Calculated properties

Crystal & Space group & Case & Functional & Remark & Result \\
\hline
Au/InAs(110) (single adatom, bare surface) & - & - & r²SCAN+rVV10 & this method missed its lab check on metal adatoms; the adatom is metastable, as it's lower once it enters or rearranges the surface; the program warned about an electronic state & ΔE_ads from the free atom (negative = exothermic) -2.488 eV \\
gaseous ZrPh(OMe)3 & - & name: trimethoxo(phenyl)zirconium & ωB97M-V without VV10//ωB97X-D3(BJ) & not checked against measurements & isotropic static electronic polarizability 25.1 Å3 \\
interstitial H in amorphous In-Ga-Zn-O with an In:Ga:Zn atomic ratio of 1:3:2 & - & structure 3, 168 atoms per cell & r²SCAN + transition-state theory & a learned potential made the glass; the activation energy is too high, to judge by measurements & log10 of the defect diffusivity in cm²/s, charge +1, 100 °C -22.9; log10 of the defect diffusivity in cm²/s, charge +1, 200 °C -18.5 \\
gaseous Mo(acac)3 & - & name: tris(acetylacetonato)molybdenum & ωB97X-D3(BJ) & - & ZPE correction 9.309 eV \\
amorphous gallium-zinc oxide (1:2 Ga:Zn) & - & Zn atom (bonded to 4 O; 3.63 Å from the defect) at an O vacancy holding two H (charge 0; as two H on metals; the missing O was bonded to 1 Ga and 3 Zn; nearest metals Ga at 1.7 Å, Zn at 2.2 Å, Zn at 2.4 Å, Zn at 2.5 Å and Zn at 3.3 Å) & LAK on r²SCAN geometries & such values missed their lab check; a learned potential made the glass; includes a lasting rearrangement of the glass & C_Q(⁶⁷Zn) -11.4 MHz \\
Be substituting for Ta in amorphous Ru50Ta50 & - & average over sites & r²SCAN & a learned potential made the glass & local moment on the Be atom 0 μ_B; dNN of Be 2.38 angstrom \\
thermal ALD of ScSi on Sc/Si-terminated ScSi(010) (axes c < a < b) from Sc(MeCp)3, then SiH2I2 & - & doses: 10 Pa for 2 s then 100 Pa for 10 s, with 5 s purges & a mean-field microkinetic model on rev-vdW-DF2 (worse than guessing on published processes) & this model missed its lab check; the model has no silicide that is richer in Si; growth from the precursor alone may be false; the precursor already loosens a ligand as it lands; the model has no sink for the precursor's carbon, so any that stays limits growth; some by-products' volatility is assumed; no growth of ScSi, with solid SiC favoured; that may be false, as this functional puts deposition too far uphill & net Sc loading per cycle at T = 200 °C 0.00 atoms/nm²; net Sc loading per cycle at T = 300 °C 0.034 atoms/nm²; net Sc loading per cycle at T = 400 °C 0.14 atoms/nm² \\
low-density a-InGaZnO4 (ρ = 5.24 g/cm³) & - & O atom (bonded to 2 In, 1 Ga and 1 Zn; 2.67 Å from the defect) at an O vacancy with one H 2.6 Å away (charge -1; as H on metal; the missing O was bonded to 2 In and 2 Zn; the metals nearest to the vacant site are In at 1.6 Å, In at 2.0 Å, Zn at 2.2 Å, Zn at 2.3 Å and Ga at 3.4 Å) & r²SCAN & not checked against measurements; a learned potential made the glass; metals trap two of the electrons, and in HSE06 such forms are almost never as stable as charge +1; without the cell's charged background, about 0.2 eV higher per unit of positive charge; with the core hole its sign may differ & ΔEB(O 1s, initial state) with respect to the pristine-film O average -0.15 eV; initial-state oxygen 1s core-electron binding energy minus that of the same atom without the defect -0.02 eV \\
bixbyite In2O3 & Ia-3 & Mg on In's site next to N on O's site, charge +1, spin 1/2, on the In site with 6 O at a mean 2.19 Å, about C1 symmetry, nucleus: Mg with 5 O at 2.02 to 2.12 Å and 1 N at 2.34 Å, part of the defect, 2.34 Å from the atom with the most spin & HSE & the isotropic part lacks core polarization & ²⁵Mg Fermi contact term a_iso 4.84 MHz; b(²⁵Mg) = (A∥ − a)/2 -0.31 MHz \\
Gd-doped tetragonal (P42/nmc) ZrO2 with Gd on 12.5% of cation sites and compensating vacancies on 3.12% of O sites & - & on a (001) polar-phase template at 0% epitaxial strain, in its own energetically favored orientation, one Zr28Gd4O62 quasirandom configuration & HSE06 on r²SCAN+rVV10 geometries & the same calculation in r2SCAN+rVV10 missed its lab check; a more distorted form of the stress-free polar phase is lower; the tetragonal cell is distorted, and is tetragonal only on average & relative energy with respect to the ferroelectric Pca2_1 film -21.4 meV per formula unit \\
hexagonal GaN & - & defect pair of Mn substituting for Ga and In substituting for Ga, charge +1, spin 3/2, about C1 symmetry, nucleus: Ga with 4 N at 1.93 to 2.00 Å, 3.15 Å from the atom with the most spin & PBEsol on HSE06 geometries & the isotropic part lacks core polarization & isotropic hyperfine parameter a(⁶⁹Ga) 23.0 MHz; ⁶⁹Ga anisotropic hyperfine parameter b (A∥ = a + 2b) 1.42 MHz \\
hexagonal Mo1 P1 & P-6m2 & dissolved Ti, chemical potentials bounded by the elemental phases or spontaneous vacancy formation, competing compounds not considered & r²SCAN & not checked against measurements & equilibrium activation energy for diffusion by the interstitial mechanism, relative to its most stable site (Mo-rich limit) 7.22 eV; equilibrium activation energy for diffusion by the interstitial mechanism, relative to its most stable site (P-rich limit) 8.63 eV \\
cubic Ir & Fm-3m & randomly placed V atoms on Ir sites, 12.0 defects per 100 lattice sites & r²SCAN on PBEsol geometries & - & electronic density of states at the Fermi energy, N(EF) 0.80 states/(eV atom) \\
single-layer NbOI2 with the NbOI2 structure & - & at +2% strain along the halogen-bridged axis with the other axis held, in a form with no polar shift, on the polar form's lattice & r²SCAN & not checked against measurements & E_tot − E_tot(polar) 43.66 meV per 8-atom cell \\
amorphous Si3N4 slab bearing 4.3 NH2 and 4.3 NH per square nanometer of surface & - & band of the wag of NH2 bonded to Si (one mode per cell) at the reacting site before the step N-H* + SiMe3(NMe2) → N-SiMe3* + HNMe2, A_cell = 1.2 nm² & r²SCAN+rVV10 & such values missed their lab check in r2SCAN+rVV10; one small patch, and a learned potential made the glass; less sure, as it couples to atoms that were held & band position (harmonic approximation) 673 cm⁻¹ \\
α-MoO3 & - & B substituting for Mo & HSE & this charge state isn't settled & shortest B–O separation, defect charge +3 1.35 angstrom; off-center displacement of B (charge state +3) 1.46 angstrom \\
TiN(111) where the next N layer is entirely NH & - & reaction N-H* + ZrCl4 → N-ZrCl3* + HCl (first ligand exchange), lateral cell area of 0.93 nm² & r²SCAN+rVV10 & - & q_Bader of the reacting N atom at the TS -1.62 e; q_Bader of the reacting H atom at the TS 0.39 e; q_Bader of the reacting Zr atom at the TS 2.44 e; q_Bader of the reacting Cl atom at the TS -0.50 e \\
rutile SnO2 & - & Zn substituting for Sn, charge -1, spin 1/2, about Cs symmetry, nucleus: O with 2 Sn at 2.13 to 2.16 Å and 1 Zn at 2.28 Å, with the most spin & HSE & - & p-orbital spin population in the atom's PAW sphere 0.724 electrons \\
the reaction Ru(Me-amd)2(CO)2* → Ru(Me-amd)(CO)2* + Me-amd* on Al-terminated RuAl(100) precovered with 2.5 CH3 per nm² & - & 1.61 nm² cell, Me-amd: N,N'-dimethylacetamidinate & harmonic transition-state theory on rev-vdW-DF2 & this method missed its lab check on clean surfaces' barriers; the barrier may be far too high, as the path may not begin at the reactant's lowest pose; any barrier to entering the layer is left out; DFT didn't follow the whole path; may be too fast, as any rise to the separated fragments isn't counted & log₁₀ of the reaction probability per gas-surface collision at 300 °C, without blocking by the layer 0.0 \\
amorphous indium-gallium oxide (2:1 In:Ga) & - & O atom (bonded to 3 In; 3.92 Å from the defect) at interstitial H (charge -1; as H on metal; nearest metals Ga at 1.7 Å, In at 1.9 Å, Ga at 3.0 Å, In at 3.2 Å and In at 3.4 Å) & HSE06 on r²SCAN geometries & such values missed their lab check; a learned potential made the glass; the structure isn't a minimum in HSE06; usually not the lowest form at this charge & ¹⁷O quadrupole coupling C_Q (eQV_zz/h) 2.85 MHz \\
amorphous 2:1:3 indium-gallium-zinc oxide & - & O atom (neighbours Ga at 1.84 Å (which has 4 O), Zn at 2.01 Å (3 O), Zn at 2.07 Å (4 O), In at 2.23 Å (6 O); 2.29 Å from the defect) at an O vacancy (charge +2; the missing O was bonded to 1 Ga and 2 Zn; nearest metals Zn at 2.0 Å, Ga at 2.4 Å, Zn at 2.7 Å, Zn at 2.8 Å and Ga at 3.3 Å) & r²SCAN with a full core hole & such values missed their lab check; a learned potential made the glass; includes a lasting rearrangement of the glass & shift in the O K-edge absorption threshold with respect to the same atom without the defect 0.50 eV; O K-edge absorption centroid shift relative to the same atom without the defect -0.13 eV \\
beta-Ga2O3 & - & Li at an interstitial site, charge state +1 & PBEsol (partly with r²SCAN force constants) + T-matrix & not checked against measurements; the defect's scattering is probably a little low; a charged defect's resonance can depend on the cell's size & ν_res, lowest resonant scattering frequency of phonons, sharp or broad, from phase shifts 2.4 THz \\
gas-phase dissociative ionization e⁻ + ScEt2(OH) → ScEt(OH)⁺ + C2H5 + 2 e⁻ & - & - & PBE0-D3(BJ)//ωB97X-D3(BJ) & not checked against measurements & 0 K thermochemical threshold energy 8.29 eV \\
α-Al2O3 & R-3c & Hf on Al's site next to N on O's site, in its lowest form at each charge & HSE & the supercell may bias an open shell's anisotropy; not checked against measurements & lowest eigenvalue of the elastic dipole tensor in charge state +1, with the Fermi level at the VBM (positive for lattice expansion) 15.9 eV; median eigenvalue of Pij for q = +1 and EF = Ev (positive = lattice expansion) 19.2 eV; maximum principal elastic dipole, charge +1, EF − E_VBM = 0 (positive for expansion) 24.0 eV \\